Zr2Ir2SbAs [Pm]; r²SCAN; electron effective mass 0.25 electron masses
PuCdBaO₅ [C2/c, #15]; r²SCAN; electron mass (at 5° from [101]) 6.2 m_e; electron mass (along b) 11 m_e; electron mass (at 10° from [10−1]) 24 m_e
Ga₂ZnSe₃S [P1, #1]; r²SCAN; shear modulus 28.5 GPa; Young's modulus 71.0 GPa; Poisson ratio 0.24; density 4.81 g/cm³; hydrostatic bulk modulus 45.8 GPa; universal anisotropy index 0.87
Zn₄Mg₆La [P-6m2, #187]; r²SCAN; reflectance (450 nm) 66 %; reflectance (550 nm) 66 %; reflectance (633 nm) 69 %; reflectance (650 nm) 70 %
Ga₂Pt₈Nb [C2/m, #12]; r²SCAN; colour CIELAB (L*) 82; colour CIELAB (a*) -1; colour CIELAB (b*) 0.00; colour CIELAB (C*) 1
CaSrSi [Pnma, #62]; r²SCAN; hole mass (along a) 0.47 m_e; hole mass (along b) 0.71 m_e; hole mass (along c) 4.8 m_e
Ir₃ScBa₄O₁₂ [R-3m, #166]; r²SCAN; field gradient Vzz (Sc) 0.75 ×10²¹ V/m²; field gradient's asymmetry (Sc) 0.00; quadrupole coupling size (Sc) 4.00 MHz; highest NQR line (Sc) 0.858 MHz
CuCsIF [P3m1, #156]; HSE; calculated least direct gap 3.01 eV; calculated band gap with spin-orbit coupling 2.87 eV; calculated least direct gap with spin-orbit coupling 2.87 eV
In₂PtRhMg₄ [P-6m2, #187]; r²SCAN; electrons per atom (filled shells, Rh 4d) 8.8; band centre from the Fermi level (filled shells, Rh 4d) -2.11 eV; electrons per atom (filled shells, Pt 5d) 9.3; band centre from the Fermi level (filled shells, Pt 5d) -3.48 eV; electrons per atom (filled shells, In 5s) 1.4; band centre from the Fermi level (filled shells, In 5s) -5.88 eV
Al₂NiTa₃N [Fd-3m, #227]; r²SCAN; colour CIELAB (L*) 76; colour CIELAB (a*) 1; colour CIELAB (b*) 6; colour CIELAB (C*) 6
LiMo₂O₁₁P₂ [P2₁/m, #11]; r²SCAN+U; mean Bader charge (Li) 0.92 e; mean Bader charge (Mo) 2.84 e; mean Bader charge (P) 3.90 e; mean Bader charge (O) -1.31 e
Sr3Cu2Sc2O5S2 [I4/mmm]; r²SCAN; distance to the next valence band 0.00 eV